Simulation summary

Q: What does r2SCAN+rVV10 on rescaled r2SCAN geometries give for one N atom captured by the Au monovacancy in Al2Au (Fm-3m) (remark: not checked against measurements)?
A: The log10 of the vacancy concentration per host atom required to trap 50% of the N at 100 °C is -33.8, the log10 of the vacancy concentration per host atom required to trap 50% of the N at 400 °C is -18.8 and the log10 of the vacancy concentration per host atom required to trap 50% of the N at 800 °C is -11.8.

Task: estimate the rev-vdW-DF2//r2SCAN+rVV10 result for AlMe3 adsorbed on GaN(0001), with NH2 on three in four of the top Ga atoms and NH3 on the rest (adsorbed as the whole molecule, 0.95 per square nanometre) (remark: not checked against measurements; the slab has an unscreened polarization field; counts from the monomer, though the vapour can be largely dimers).
Answer: energy of adsorption, negative when adsorption is favorable -0.91 eV

Q: What does r2SCAN+rVV10 with HSE06 band edges give for interstitial Mg in ZnTe (F-43m) (remark: a lower state may be missing; the guest may have taken a host atom's site; spin-orbit coupling matters here, and is left out)?
A: The (+2/0) defect level above the top of the valence band is 1.27 eV and the (+2/0) defect level below the bottom of the conduction band is 1.06 eV.

Task: estimate the CCSD(T)-corrected RPA+rSE//r2SCAN+rVV10 result for HfCl4 adsorbed on α-cristobalite SiO2(101) with 4.9 OCH3 per nm² (coverage 0.61 per nm², intact) (remark: not checked against measurements; distant slab atoms move, so it may depend on the cell's size).
Answer: energy of adsorption, negative when adsorption is favorable -1.10 eV

Q: What does HSE06 hybrid DFT give for wurtzite ZnO with Be on 50% of the cation sites (stress-free, one quasi-random Zn24Be24O48 cell) (remark: not checked against measurements)?
A: The stiffened longitudinal acoustic velocity along c is 6.15 km s⁻¹.

Q: What does rev-vdW-DF2 on r2SCAN+rVV10 geometries give for a single Na adatom on suspended graphene with one C vacancy, biaxially stretched by 6% (remark: the same calculation in r2SCAN+rVV10 missed its lab check; the saddle is unconfirmed)?
A: The relative energy of the permeation transition state (reference: isolated atom) is 0.69 eV and the saddle-point energy for permeation through the sheet, relative to an adatom on the pristine sheet is 1.95 eV.

Q: What does ωB97M-V//ωB97X-D3(BJ) give for the reaction GaCl2(NH3)⁺(g) → GaCl2⁺(g) + NH3(g) (remark: not checked against measurements)?
A: The dissociation energy at 0 K is 2.40 eV.

Q: What does rev-vdW-DF2 give for the reaction MoOCl4(g) → Mo(s) + 2 Cl2(g) + 1/2 O2(g) (remark: this method missed its lab check, putting depositions too far uphill)?
A: The electronic energy of reaction is 6.66 eV, the thermodynamic driving force as ΔG of reaction at 200 °C, each gas at 1 bar is 5.67 eV, the thermodynamic driving force as ΔG of reaction at 300 °C, each gas at 1 bar is 5.48 eV and the thermodynamic driving force as ΔG of reaction at 400 °C, each gas at 1 bar is 5.29 eV.

Task: estimate the B2GP-PLYP-D3(BJ)//ωB97X-D3(BJ) result for the unimolecular decomposition of SnH(NH2)3(g) to Sn(NH2)3(g) and H(g) (remark: not checked against measurements).
Answer: bond dissociation energy (BDE) at 0 K 2.88 eV

Task: estimate the r2SCAN meta-GGA result for an In atom (neighbours O at 2.07, 2.11, 2.22 and 2.36 Å; nearest metal Zn at 2.91 Å; 1.77 Å from the defect) with the most spin in its sphere at an O vacancy (charge +1; the missing O was bonded to 1 In and 3 Zn; nearest metals In at 1.8 Å, Zn at 2.2 Å, Zn at 2.4 Å, Zn at 2.5 Å and Ga at 3.5 Å) in amorphous InGaZnO4 (cooled at 270 K/ps) (remark: a learned potential made the glass; it may ionize in a larger cell; this form is never the stable one in HSE06).
Answer: integrated s spin density within the atom's PAW sphere 0.106 electrons, p spin population ρ_p inside the atom's PAW sphere 0.064 electrons and d-orbital spin population in the atom's PAW sphere 0.010 electrons

Task: estimate the r2SCAN ΔSCF on r2SCAN+rVV10 geometries result for a surface O atom (bonded to 2 Zr, and to Si of the adsorbate; 0.3 Å below the adsorbate-free surface's top heavy atom) beside the adsorbed product of the step O-H* + SiMe3(NMe2) → O-SiMe3* + HNMe2 on surface-hydroxylated m-ZrO2(-111) (4.5 OH_br/nm²) (adsorbed at a surface density of 0.75 × 10¹⁴ per cm²) (remark: its lab check passed, but had no case like this; the product may have lower forms).
Answer: E_B(O 1s) (adsorbate-free surface E_vac = 0, calibrated to one experimental line) 535.38 eV, O 1s chemical shift referenced to the substrate's own O 1s line 0.72 eV, O 1s CLS in the initial-state approximation, relative to the substrate peak 0.13 eV and ΔBE_final(O 1s) vs. substrate peak 0.59 eV

Q: What does PBEsol on r2SCAN+rVV10 geometries give for a substrate-free HfO2 film 5 cation layers thick, cut parallel to the (111) plane of the non-polar Pbcn crystal (Miller indices referred to a 4.9 × 5.7 × 5.2 Å cell, 4 H2O adsorbed per 48 Å² surface cell on each side) (remark: not checked against measurements; some molecules are loosely bound and turn easily; sensitive to the arrangement of H)?
A: The magnitude of the vacuum-level step across the film is 0.43 eV.

Q: What does r2SCAN-D4//ωB97X-D3(BJ) give for gaseous ReOF4 (name: tetrafluorooxorhenium) (remark: not checked against measurements)?
A: The vertical ionization energy is 10.40 eV, the adiabatic ionisation energy is 10.09 eV, the vertical electron affinity (VEA) is 1.86 eV, the adiabatic electron affinity is 2.31 eV and the vertical detachment energy (VDE) of the anion is 2.75 eV.

Task: estimate the r2SCAN+rVV10 on rescaled rev-vdW-DF2 geometries result for F in place of one Si atom in the top plane of the Si-terminated hexagonal MoSi2(10-11) surface (relaxed F position: off-site) (remark: the same calculation in rev-vdW-DF2 missed its lab check on pure metals; metastable, as the impurity lies lower away from the site).
Answer: E_sub (F from HF(g) − ½H2(g), Si to Si(s)) 0.37 eV and E_seg (vs. equivalent site 4.5 Å deep, negative when this site is preferred) -2.88 eV

Task: estimate the HSE06 ΔSCF on r2SCAN geometries result for the (Zr_In + N_O) complex in bixbyite In2O3 (Ia-3) (charge 0, on the In site with 6 O at 2.13 to 2.23 Å, atom: Zr with 1 N at 2.07 Å and 5 O at 2.09 to 2.24 Å, part of the defect) (remark: such values missed their lab check, which had only other elements).
Answer: Zr 3d core-level binding energy shift relative to substitutional Zr on the In site in charge state +1 -0.96 eV

Q: What does r2SCAN meta-GGA give for an O atom (bonded to 1 In, 1 Ga and 1 Zn at 1.81 to 2.17 Å) in amorphous indium gallium zinc oxide with an atomic ratio of In:Ga:Zn = 1:3:2 (undefected host, quenched structure no. 1) (remark: such values missed their lab check; a learned potential made the glass)?
A: The C_Q (e²qQ/h) of ¹⁷O is 4.86 MHz and the EFG asymmetry parameter η is 0.29.

Q: What does a collision-limit estimate on CCSD(T)//PBE0-D3(BJ) give for the gas-phase reaction ZrCl3(OtBu) → ZrCl2(OtBu) + Cl (remark: not checked against measurements)?
A: The upper-limit estimate of log10(k_∞ / s⁻¹) at T = 200 °C is -35.9, the upper-limit estimate of log10(k_∞ / s⁻¹) at T = 300 °C is -26.6 and the upper-limit estimate of log10(k_∞ / s⁻¹) at T = 400 °C is -20.1.

Q: What does r2SCAN+rVV10 give for anatase TiO2 with 1 Te for Ti in 16 formula units (stress-free, space group C2) (remark: not checked against measurements; functionals give different space groups)?
A: The effective number of neighbours coordinating tellurium is 5.8, the maximum atomic displacement of Te relative to its ideal position is 0.01 angstrom and the maximum atomic displacement of O relative to its ideal position is 0.22 angstrom.

Task: estimate the a collision-limit estimate on ωB97M(2)//PBE0-D3(BJ) result for the gas-phase reaction BMe2(OtBu) → BMe(OtBu) + Me (remark: not checked against measurements).
Answer: upper-limit estimate of log10(k_∞ / s⁻¹) at T = 200 °C -27.7, upper-limit estimate of log10(k_∞ / s⁻¹) at T = 300 °C -19.6 and upper-limit estimate of log10(k_∞ / s⁻¹) at T = 400 °C -13.9

Task: estimate the ωB97X-D3(BJ) result for gaseous MoCp(NH2)2⁻ (triplet, anion of: diamido(cyclopentadienyl)molybdenum) (remark: a ground state's spin is unsure).
Answer: net atomic charge of molybdenum in the Hirshfeld scheme 0.27 e, cyclopentadienyl Hirshfeld charge q(Cp) -0.56 e, q_Hirshfeld per amido ligand -0.36 e, Hirshfeld spin on Mo 1.56, Hirshfeld spin population on the Cp ligand 0.21 and Hirshfeld spin population on each NH2 ligand 0.11

Q: What does ωB97M-V//ωB97X-D3(BJ) give for AlFI2⁻(g) → AlFI⁻(g) + I(g) (remark: not checked against measurements)?
A: The dissociation energy at 0 K is 2.32 eV.

Task: estimate the r2SCAN meta-GGA result for an O atom (bonded to 3 In and 1 Zn; 3.70 Å from the defect) at an O vacancy (charge +2; the missing O was bonded to 1 In and 3 Zn; nearest metals Zn at 2.0 Å, Zn at 2.3 Å, In at 2.6 Å, Zn at 2.7 Å and Zn at 3.3 Å) in a-In-Zn-O (cation ratio In:Zn = 1:3) (remark: such values missed their lab check; a learned potential made the glass).
Answer: C_Q (e²qQ/h) of ¹⁷O 2.56 MHz and EFG asymmetry parameter η 0.39

Q: What does HSE06 ΔSCF on r2SCAN+rVV10 geometries give for a Cl atom (bonded to Si of the surface; one of 2 alike) of reacted HfCl4 (split into Cl2Hf (on Si) and 2 × Cl (on Si)) on bare Si(100) p(2×2) surface with tilted dimers (adsorbed at a surface density of 0.85 × 10¹⁴ per cm²) (remark: its lab check passed, but had no case like this; other products may be lower)?
A: The E_B(Cl 2p3/2) (adsorbate-free surface E_vac = 0, calibrated to one experimental line) is 203.85 eV.

Q: What does detailed balance with unit sticking on optB88-vdW//rev-vdW-DF2 give for TiCpCl3 adsorbed on Si-terminated TiSi(210) (axes b < c < a) (remark: the same calculation in rev-vdW-DF2 missed its lab check on binding energies)?
A: The log10 of the desorption rate constant in s⁻¹ at 200 °C is -4.0, the log10 of the desorption rate constant in s⁻¹ at 300 °C is -0.1 and the log10 of the desorption rate constant in s⁻¹ at 400 °C is 2.5.